Simulation summary

## Sr2B2S5 (P1), neutral B-on-S antisite (site 3 of 5), 36-atom cell
DFT-r2SCAN results
total magnetic moment per cell: 1 μB
maximum atom-resolved spin moment: 0.129 μB